Cu₆Au₂Al [C2/m]
functional: r²SCAN
orbital-resolved DOS at E_F for Cu 3d (eV⁻¹ per Cu atom): 0.086
orbital-resolved DOS at E_F for Au 5d (eV⁻¹ per Au atom): 0.074
orbital-resolved DOS at E_F for Al 3p (eV⁻¹ per Al atom): 0.40

LaRhSn₂ [Cmcm]
functional: r²SCAN
orbital-resolved DOS at E_F for La 5d (eV⁻¹ per La atom): 0.56
orbital-resolved DOS at E_F for La 4f (eV⁻¹ per La atom): 0.075
orbital-resolved DOS at E_F for Rh 4d (eV⁻¹ per Rh atom): 0.41
orbital-resolved DOS at E_F for Sn 5s (eV⁻¹ per Sn atom): 0.043
orbital-resolved DOS at E_F for Sn 5p (eV⁻¹ per Sn atom): 0.28

Ti₄PN₂ [Cmcm]
functional: r²SCAN
orbital-resolved DOS at E_F for Ti 3d (eV⁻¹ per Ti atom): 0.93
orbital-resolved DOS at E_F for P 3p (eV⁻¹ per P atom): 0.078
orbital-resolved DOS at E_F for N 2p (eV⁻¹ per N atom): 0.076

LaRh₅SbP₂ [P4/mmm]
functional: r²SCAN
orbital-resolved DOS at E_F for La 5d (eV⁻¹ per La atom): 0.22
orbital-resolved DOS at E_F for La 4f (eV⁻¹ per La atom): 0.050
orbital-resolved DOS at E_F for Rh 4d (eV⁻¹ per Rh atom): 0.27
orbital-resolved DOS at E_F for Sb 5s (eV⁻¹ per Sb atom): 0.089
orbital-resolved DOS at E_F for Sb 5p (eV⁻¹ per Sb atom): 0.15
orbital-resolved DOS at E_F for P 3p (eV⁻¹ per P atom): 0.26

Ni₃CuGe [Cmcm]
functional: r²SCAN
orbital-resolved DOS at E_F for Ni 3d (eV⁻¹ per Ni atom): 0.62
orbital-resolved DOS at E_F for Cu 3d (eV⁻¹ per Cu atom): 0.11
orbital-resolved DOS at E_F for Ge 4s (eV⁻¹ per Ge atom): 0.053
orbital-resolved DOS at E_F for Ge 4p (eV⁻¹ per Ge atom): 0.24

LaPt₄Si [Cmcm]
functional: r²SCAN
orbital-resolved DOS at E_F for La 5d (eV⁻¹ per La atom): 0.32
orbital-resolved DOS at E_F for La 4f (eV⁻¹ per La atom): 0.046
orbital-resolved DOS at E_F for Pt 5d (eV⁻¹ per Pt atom): 0.22
orbital-resolved DOS at E_F for Si 3p (eV⁻¹ per Si atom): 0.33

La₄Bi₂N₂Se [C2/m]
functional: r2SCAN+rVV10
orbital-resolved DOS at E_F for La 5d (eV⁻¹ per La atom): 0.18
orbital-resolved DOS at E_F for La 4f (eV⁻¹ per La atom): 0.030
orbital-resolved DOS at E_F for Bi 6s (eV⁻¹ per Bi atom): 0.014
orbital-resolved DOS at E_F for Bi 6p (eV⁻¹ per Bi atom): 0.48
orbital-resolved DOS at E_F for N 2p (eV⁻¹ per N atom): 0.034
orbital-resolved DOS at E_F for Se 4p (eV⁻¹ per Se atom): 0.010

Ni₂(SO₄)₃ [C2/c]
functional: r2SCAN+U
orbital-resolved DOS at E_F for Ni 3d (eV⁻¹ per Ni atom): 0.18
orbital-resolved DOS at E_F for S 3p (eV⁻¹ per S atom): 0.003
orbital-resolved DOS at E_F for O 2p (eV⁻¹ per O atom): 0.35